DFT results

PBE+D3(BJ) run on TaW3Se5Te3 [Pm], +0.75% uniaxial strain along [100] finished: lattice parameter a = 5.924 Å, lattice parameter b = 3.392 Å, length of lattice vector c = 13.12 Å, density = 9.508 g/cm3, average nearest-neighbor distance ⟨d_NN⟩ = 2.594 Å, shortest Te nearest-neighbour distance = 2.722 Å
PBEsol run on GeSiO₄ [Cmmm], under 3 GPa finished: lattice parameter a = 6.036 Å, lattice parameter b = 6.100 Å, length of lattice vector c = 2.779 Å, density = 5.346 g/cm3, average nearest-neighbor distance ⟨d_NN⟩ = 1.802 Å, shortest Si nearest-neighbour distance = 1.790 Å
PBEsol run on Pb2ZrTiO6 [Amm2], +2.25% biaxial strain in the (001) plane finished: lattice parameter a = 4.111 Å, lattice parameter b = 8.188 Å, length of lattice vector c = 8.148 Å, density = 7.864 g/cm3, average nearest-neighbor distance ⟨d_NN⟩ = 2.053 Å, shortest Pb nearest-neighbour distance = 2.432 Å
PBE run on pyrite-type RuS₂ [Pa3̄], -3% axial strain in the [111] direction finished: lattice parameter a = 5.622 Å, density = 6.180 g/cm3, average nearest-neighbor distance ⟨d_NN⟩ = 2.247 Å, shortest Ru nearest-neighbour distance = 2.334 Å, distance from Ru to its farthest first-shell neighbor = 2.377 Å, average transverse strain = 0.856 %; vs lab value: unstrained RuS2 (laurite, pyrite type, Pa-3): density = 6 g/cm³; unstrained RuS2 (pyrite, Pa-3): a = 5.58 Å
r2SCAN run on NbTaLa₂O₈ [C2], (100)-plane biaxial strain: -0.75% finished: lattice parameter a = 7.267 Å, lattice parameter b = 11.41 Å, length of lattice vector c = 5.140 Å, density = 6.851 g/cm3, average nearest-neighbor distance ⟨d_NN⟩ = 1.982 Å, shortest Ta nearest-neighbour distance = 1.870 Å
r2SCAN run on Ga₅InAs₂Sb₄ [P3m1] finished: lattice parameter a = 4.287 Å, length of lattice vector c = 20.98 Å, density = 5.471 g/cm3, average nearest-neighbor distance ⟨d_NN⟩ = 2.572 Å
r2SCAN run on BiGe₂SbS₅, 2D sheet finished: lattice parameter a = 3.903 Å, average nearest-neighbor distance ⟨d_NN⟩ = 2.700 Å, geometric thickness (center to center of the outermost atoms) = 12.80 Å, shortest S nearest-neighbour distance = 2.657 Å, distance from S to its farthest first-shell neighbor = 2.978 Å
PBEsol run on Mn6RuPtN2 [P4/mmm], -1.5% biaxial strain in the (001) plane (remark: doubtful) finished: lattice parameter a = 3.726 Å, length of lattice vector c = 7.657 Å, density = 10.21 g/cm3, average nearest-neighbor distance ⟨d_NN⟩ = 2.025 Å, shortest Mn nearest-neighbour distance = 1.871 Å, distance from Mn to its farthest first-shell neighbor = 1.934 Å